Calculated properties

trigonal BeZnS₂ (beryllium zinc sulfide) in P3m1; PBEsol; conduction-band effective mass 0.46 mₑ
δ-Al₃Ni₂ in P-3m1, at 2 GPa; PBE; density of electronic states g(E) within roughly 0.2 eV on either side of the Fermi level 0.269 states/eV per atom
6H-SiC, -0.8% uniaxial strain along [0001]; PBE0@PBE; calculated E_g (direct) 4.803 eV; vs measured: unstrained SiC (3C, F-43m): smallest direct gap 6.0 eV (298 K)
BaCdO2 in P4/mmm; r²SCAN (remark: doubtful); density of electronic states g(E) within roughly 0.4 eV on either side of the Fermi level 0.074 states/eV per atom